When hexagonal CsMnF3 [P63/mmc] is calculated with r²SCAN+U, the m_e* in the ab plane is 0.48 m₀ and the m_e* along c is 0.47 m₀.
When C3H8CaNO7P [P21] is calculated with r²SCAN+SOC, the spin-splitting energy ΔE (VB) is 0.00 meV and the spin-orbit-induced spin splitting in the conduction band is 0.00 meV.
When Sr2WO5 [C2/c] is calculated with r2SCAN meta-GGA, the electron m* at 2° relative to the c axis is 0.62 m₀, the b-axis electron effective mass is 1.3 m₀ and the effective electron mass at 2° to the a* axis is 1.8 m₀.
We ran r²SCAN shifted to the HSE06 gap+SOC on Ba3Bi2(PO4)4 [C2/c] and found that its E_onset (direct absorption, α = 1/μm) is 4.76 eV, its computed excess of the optical onset over the energy gap is 0.01 eV, its E_onset (direct absorption, α = 10/μm) is 5.13 eV, its direct optical absorption coefficient α at λ = 589 nm is 0.00 per μm and its photovoltaic efficiency limit of a 0.5 μm film from direct optical transitions is 0.0 %.